r2SCAN meta-GGA predicts that Sr2LaAl2O7 (I4/mmm) (remark: metallic, and in good metals electrons carry most of the heat) has a Pugh's ductility index (B/G) of 2.05, a vl of 6.80 km/s, a transverse elastic wave velocity vt of 3.69 km/s, a mean sound speed of 4.12 km/s, a Debye temperature of 536 K and a minimum lattice thermal conductivity κ_min of 1.5 W/mK.
r²SCAN+rVV10 predicts that RbPBr3 (P-1) has an electron effective mass me* (9° off the b-axis) of 0.67 m₀, an effective mass of electrons at an angle of 17° to [101] of 1.2 m₀ and an electron effective mass at 19° from the a axis of 4.3 m₀.
r²SCAN+rVV10 shifted to the HSE06 gap gives RbKSr2Bi2 (P4mm) a long-wavelength limit of the optical refractive index n∞ of 2.60, an ion-clamped dielectric constant of 6.74, an index of refraction n for 589 nm light of 3.26, a long-wavelength birefringence of 0.052, a refractive-index anisotropy at 589 nm of 0.063 and an energy at which direct absorption first reaches 1 per micrometre of 1.55 eV.
r2SCAN meta-GGA predicts that La2CoIr3P4 (P-4m2) has a D(EF) with spin-orbit interaction of 0.44 per eV per atom and an atomization energy per atom with SOC of 5.59 eV atom⁻¹.
HSE06 hybrid DFT gives UHSeI (R3m) a calculated minimum direct energy gap of 2.33 eV.
r2SCAN meta-GGA gives Sr2Al7Ge (P4mm) a CIELAB lightness of 82, a color coordinate a* of -1, a b* (CIELAB color) of 0.00 and a chroma in the CIE L*a*b* colour space of 1.
r2SCAN meta-GGA gives G-phase Zr6Co7Al16 a shear modulus μ of 100 GPa, an elastic modulus (E) of 242 GPa, a transverse contraction ratio of 0.21, a crystal density of 5.34 g/cm^3, a bulk modulus under hydrostatic loading of 138 GPa and a universal anisotropy of 0.08.
r²SCAN+rVV10 gives C12H12GdNaO12 (C2221) a calculated minimum direct energy gap of 3.05 eV.
r2SCAN meta-GGA gives BaSr4Cu2N4 (P4/ncc) a magnitude of the Sr quadrupole coupling constant of 72.1 MHz, a highest nuclear quadrupole resonance frequency of strontium of 11.8 MHz, an EFG tensor eigenvalue Vzz for Cu of -13.0 ×10²¹ V/m², an EFG asymmetry parameter η at the Cu site of 0.10, a magnitude of the Cu quadrupole coupling constant of 69.1 MHz and a highest nuclear quadrupole resonance frequency of copper of 34.6 MHz.
r2SCAN meta-GGA predicts that Zr3Co2Ge3 (Cmcm) has a mean atomic volume of 16.4 Å3/atom.
r²SCAN+SOC gives LiTaO2 (P63/mmc) a spin-orbit-induced spin splitting in the valence band of 0.00 meV, a valence-band spin-splitting coefficient α of 0.00 eV Å, a conduction band spin-splitting energy of 0.00 meV and a k-linear conduction-band spin-splitting coefficient of 0.00 eV Å.
r2SCAN meta-GGA gives MgZnGa (Amm2) a Zn 3d orbital occupancy per atom of 10, an occupied Zn 3d band center relative to the Fermi level of -7.69 eV, a Ga 4s orbital occupancy per atom of 1.6, an occupied Ga 4s band center relative to the Fermi level of -6.57 eV, a Ga 4p orbital occupancy per atom of 3.5 and an occupied Ga 4p band center relative to the Fermi level of -2.83 eV.